Task: estimate the DD-PBE0 on HSE06 geometries result for Sc on the Ga site neighboring Mn on the Ga site in hexagonal gallium nitride (charge -1, spin 5/2, about Cs symmetry, nucleus: Ga with 4 N at 1.90 to 1.96 Å, 3.18 Å from the atom with the most spin, mean of 2 alike) (remark: the isotropic part lacks core polarization).
Answer: Fermi contact term for ⁶⁹Ga 8.85 MHz and dipolar hyperfine coupling T(⁶⁹Ga) (A∥ = A_iso + 2T) 0.56 MHz

Q: What does RPBE//r2SCAN+rVV10 give for the etch reaction SnF4(s) + 2 C2H6(g) → SnF2(C2H5)2(g) + 2 HF(g) of SnF₄(s) (I4/mmm) (remark: only r2SCAN+rVV10 has a lab check's verdict)?
A: The energy of the overall reaction per atom removed is 1.39 eV.

Q: What does r2SCAN+rVV10 give for antipolar orthorhombic (Pbca) Hf0.25Zr0.75O2 with Si on 6.25% of the cation sites (stress-free, one quasi-random Zr23Hf7Si2O64 cell)?
A: The Bader charge of Si (average) is 3.27 e, the Bader charge of Zr (average) is 2.69 e, the Bader charge of Hf (average) is 2.73 e and the Bader charge of O (average) is -1.37 e.

Task: estimate the ωB97M-V/SMD//B3LYP-D4 result for the first transition state in the aqueous oxidation of the Si-H bond of Si(SiH3)(OH)2-H (a cluster model of silicon) by H2O2 with F⁻ (3 further explicit waters, etchant at 1 mol/L, its parts already together, multistep oxidation; at this point: Si-O forms and 2 H transfers).
Answer: Wiberg bond order between the central Si and the leaving H 0.84, IAO charge on the central Si atom 1.25 e, partial charge on the leaving hydrogen from intrinsic atomic orbital analysis -0.22 e and Si-O WBO (bond being formed) 0.10

Task: estimate the r²SCAN result for substitutional W (Ni site) at the (011) twin boundary of NiSi in the MnP structure (3.01 solute atoms/nm²).
Answer: d_min(W-Si) 2.36 Å, d_min(W-Ni) 2.63 Å, net atomic charge of the W solute from Bader analysis 0.19 e and normal expansion relative to the clean grain boundary 0.14 Å

Q: What does ωB97M-V/SMD//B3LYP-D4 give for Si-O scission by F⁻ (aqueous, HSQ cluster model SiH₂(OSiH₃)-OSiH₃) (3 extra explicit H2O, [etchant] = 1 M, associative pathway) (remark: this method missed its lab check; no saddle was found, so a constrained structure stands in for it)?
A: The activation free energy from the separated reactants to the first transition state (Si–F bond formation) at 25 °C is 49.3 kJ/mol and the ΔG of TS2 vs. separated reactants (Si–O cleavage, 25 °C) is 68.0 kJ/mol.

Task: estimate the PBE0-D3(BJ)//ωB97X-D3(BJ) result for the gas-phase dissociative electron attachment e⁻ + Sb(SMe)3 → Sb(SMe)2⁻ + SMe (remark: not checked against measurements).
Answer: minimum energy thermochemically required for the reaction at 0 K 0.71 eV

Task: estimate the HSE06 result for a vacancy on the In sublattice neighboring Sn on the Ga site in IGZO (InGaZnO₄) (P2/m, no. 10) (cation-ordered model, 6-fold O-coordinated In site, mean neighbour distance 2.19 Å, spin moment 2 μB at charge 0 and 1 μB at charge -1) (remark: one charge is never the lowest (negative U); the same atoms are lower as another defect).
Answer: total mass-weighted distortion ΔQ (0/-1) 2.99 amu^½ Å and largest single-atom relaxation between charge states 0 and -1 0.19 Å

Task: estimate the rev-vdW-DF2 result for a bilayer of boron phosphide on WSSe (S-W-Se from the bottom) sliding from AbA Ba to AbA Cb stacking (sites lettered from the bottom, anions in capitals, strained to a common lattice) (remark: not checked against measurements; sensitive to the choice of valence shells).
Answer: interlayer binding energy (in AbA Cb stacking) 22.10 meV/Å², sliding barrier (out of AbA Cb stacking) 24.12 meV per unit cell, sliding barrier per area (out of AbA Cb stacking) 2.685 meV/Å², sliding barrier (out of AbA Ba stacking) 0.61 meV per unit cell and peak interlayer shear stress (out of AbA Cb stacking) 508 MPa

Task: estimate the rev-vdW-DF2 result for the reaction SiH2I2* → SiH2I* + I* on Si-terminated tetragonal MoSi2(112) precovered with 4.0 PF3 per nm² (1.24 nm² cell) (remark: this method missed its lab check on clean surfaces' barriers; the surface itself rearranges; the layer rearranges into a lower form than its reference; an adsorbed state may be short-lived; the layer has a lower arrangement that the search missed; counts from the reactant's rearranged layer; the top may be too high, as its layer is in a higher form than the reactant's; the search may have missed a lower arrangement of the layer; only an estimate, as no saddle converged).
Answer: intrinsic activation energy of the surface step, from the adsorbed reactant 0.41 eV

Task: estimate the harmonic transition-state theory on optB88-vdW//rev-vdW-DF2 result for Si₃H₈* → SiH₃SiHSiH₃* + H* on Cl-precovered, Si-terminated NbSi₂(10-12) (9.1 Cl/nm²) (surface cell area 1.53 nm²) (remark: the same calculation in rev-vdW-DF2 missed its lab check on clean surfaces' barriers; the layer has a lower arrangement that the search missed; the barrier may be too high, as the path starts above the reactants' lowest state; the surface itself rearranges; the layer rearranges into a higher form than its reference, and a lower one may exist; the search may have missed a lower arrangement of the layer; may include a further rebuilding of the surface).
Answer: common logarithm of the reaction probability per surface collision from the gas phase at 300 °C, layer blocking not included -20.3

Q: What does rev-vdW-DF2 give for the reaction 6 AlH3(N(CH3)3)(g) + RuO4(g) → RuAl6(s) + 6 N(CH3)3(g) + 5 H2(g) + 4 H2O(g) (remark: this method missed its lab check, putting depositions too far uphill)?
A: The ΔE_elec of reaction is -8.51 eV, the Gibbs reaction energy at 200 °C, all gases at 1 bar each is -12.95 eV, the Gibbs reaction energy at 300 °C, all gases at 1 bar each is -13.94 eV and the Gibbs reaction energy at 400 °C, all gases at 1 bar each is -14.94 eV.

Q: What does RPBE//rev-vdW-DF2 give for the elementary step RuCl₂(CO)₃* → RuCl(CO)₃* + Cl* on Zn-covered Ru(0001) with 15.7 preadsorbed Zn atoms per nm² (surface cell area 1.02 nm²)?
A: The E_a,app (from the gas-phase reactant) is -0.44 eV and the transition-state energy relative to that on the clean surface, both referenced to the gas phase is 2.25 eV.

Q: What does r²SCAN give for a Zn atom (bonded to 4 O; 3.26 Å from the defect) at interstitial H (charge +1; as a hydroxyl; nearest metals Zn at 2.4 Å, Zn at 2.6 Å, Zn at 2.6 Å, Zn at 2.8 Å and Zn at 2.9 Å) in amorphous In-Zn oxide (In:Zn = 1:5) (remark: such values missed their lab check; a learned potential made the glass; includes a lasting rearrangement of the glass)?
A: The C_Q (e²qQ/h) of ⁶⁷Zn is 24.0 MHz and the η (EFG) is 0.80.

Q: What does r2SCAN+rVV10 + harmonic transition-state theory on rescaled r2SCAN geometries and vibrations give for Fᵢ migration in rhenium (Re) (P6₃/mmc, no. 194) (least favorable direction for diffusion, contained in the (001) plane) (remark: not checked against measurements; most of the impurity would be trapped at vacancies, so a measured diffusivity would be lower; reaching this path from the most stable site may cost more)?
A: The base-10 logarithm of the diffusivity D (m²/s) at 100 °C is -27.4, the base-10 logarithm of the diffusivity D (m²/s) at 400 °C is -17.9, the base-10 logarithm of the diffusivity D (m²/s) at 800 °C is -13.6, the effective activation energy of diffusivity, −k_B d(ln D)/d(1/T), at 400 °C is 1.57 eV and the log₁₀[D₀/(m² s⁻¹)] at 400 °C is -6.2.

Task: estimate the r2SCAN on HSE06 geometries result for Sn on the Si site neighboring As on the Si site in alpha-quartz silica (P3₂21, no. 154) (charge 0, spin 1/2, about C1 symmetry, nucleus: O with 1 Si at 1.62 Å and 1 As at 1.79 Å, 1.79 Å from the atom with the most spin) (remark: this charge is never the stable one).
Answer: oxygen-17 quadrupole coupling constant (QCC) -6.35 MHz and integrated spin magnetization in the atom's Voronoi volume 0.192 electrons